Simulation summary

monoclinic Cd<sub>3</sub>ZnS<sub>2</sub>Se<sub>2</sub> in Pm | PET-OMAD-S+D3(BJ) (machine-learned potential) | formation energy per atom: -0.59 eV/atom
BN, sheet | r²SCAN+rVV10 | ionization energy: 6.04 eV
hexagonal HgMgSe<sub>2</sub> in P6<sub>3</sub>mc | DFT-r2SCAN | cell length a: 4.297 Å | length of lattice vector c: 13.96 Å | ρ<sub>calc</sub>: 5.694 g/cc | avg. NN distance r<sub>NN</sub>: 2.606 Å | mean interatomic distance between mercury and its 4 nearest neighbouring atoms: 2.669 Å
orthorhombic Ta<sub>3</sub>Nb<sub>3</sub>C<sub>2</sub>N<sub>4</sub> in Pmm2, 1/1 superlattice | DFT-PBE | DOS near E<sub>F</sub> (about ±0.4 eV): 0.383 states/eV per atom
monoclinic PtPdTe<sub>2</sub>S<sub>2</sub> in Pm | DFT-PBEsol | DOS near E<sub>F</sub> (about ±0.4 eV): 0.351 states/eV per atom
monoclinic V<sub>2</sub>TaTiC<sub>4</sub> in P2/c, 2/2 superlattice | SevenNet-l3i5 (machine-learned potential) | K<sub>0</sub>: 287 GPa
monoclinic ZrCl<sub>4</sub> in P2/c | PBE+D3(BJ) | calculated band gap: 3.58 eV
monoclinic NbMoS<sub>4</sub> in Cm | DFT (LDA) (remark: doubtful: it includes the strain energy of another functional's geometry) | formation energy per atom: -1.15 eV/atom
rhombohedral Mg<sub>2</sub>LiAu in R-3m, 2/2 superlattice | SevenNet-l3i5 (machine-learned potential) | K<sub>0</sub>: 43 GPa
WS<sub>2</sub>, sheet, 2L, parallel orientation, S eclipsing S | r²SCAN+rVV10 | cell length a: 3.172 Å | avg. NN distance r<sub>NN</sub>: 2.408 Å | thickness excluding van der Waals radii: 9.980 Å | interlayer separation d (center to center): 6.853 Å
In2SeS, sheet, two layers, turned 180°, Se over In | HSE06@PBE | calculated band gap: 1.89 eV
GaS, sheet, untwisted bilayer, S facing a hollow of the other layer | PBE+D3 | conduction band minimum below the vacuum level: 3.63 eV
hexagonal SiMoN<sub>2</sub> in P6<sub>3</sub>/mmc | DFT-PBEsol | ρ<sub>calc</sub>: 7.102 g/cc | avg. NN distance r<sub>NN</sub>: 2.040 Å | cell length a: 2.718 Å | length of lattice vector c: 11.11 Å | mean interatomic distance between silicon and its 6 nearest neighbouring atoms: 1.979 Å
SnPbCSi in Pm, 2 + 2 superlattice | DFT-PBEsol | calculated band gap: 0.00 eV
Ga<sub>2</sub>SeS, sheet, 2L, parallel, top-layer S over bottom-layer Se | r²SCAN+D3(BJ) (remark: doubtful) | ionization energy: 5.84 eV
monoclinic Co<sub>4</sub>NiPtCu<sub>2</sub> in P2/m, 2/2 superlattice | EAM (force field) | average volume per atom: 11.6 Å^3/atom
trigonal PdCuInBi in P3m1 | optB88-vdW | average volume per atom: 21.8 Å^3/atom
orthorhombic Al<sub>4</sub>PAs<sub>2</sub>Sb in Amm2 | PET-OMAD-S+D3(BJ) (machine-learned potential) | formation energy per atom: -0.28 eV/atom
monoclinic CaCdCl<sub>4</sub> in C2/m | PBE+D3(BJ) | mean interatomic distance between calcium and its 6 nearest neighbouring atoms: 2.734 Å
SrCaH4 in P4/nmm, 2 + 2 superlattice | PBE+D3(BJ) | K<sub>0</sub>: 41 GPa
monoclinic Sn<sub>2</sub>Ge<sub>2</sub>Se<sub>2</sub>TeS in Pm, 1/1 superlattice | r²SCAN+rVV10 | formation energy per atom: -0.31 eV/atom
monoclinic PdSnTe<sub>2</sub> in P2<sub>1</sub>/m | DFT (LDA) | DOS near E<sub>F</sub> (about ±0.4 eV): 0.432 states/eV per atom
CoBr<sub>2</sub>, sheet, 2L, parallel orientation, Br eclipsing Br | HSEsol | maximum local spin moment: 2.634 Bohr magnetons
body-centered tetragonal Sn in I4/mmm | DFT-PBE | DOS near E<sub>F</sub> (about ±0.4 eV): 0.546 states/eV per atom | polarization-averaged intraband plasma energy: 10.78 eV | intraband plasma frequency ω<sub>p</sub> (E ∥ ab): 10.90 eV | unscreened plasma frequency along c: 10.53 eV | directionally averaged resistivity–mean free path product: 6.464 10⁻¹⁶ Ω m² | ρ<sub>0λ</sub> within the basal plane: 6.283 10⁻¹⁶ Ω m²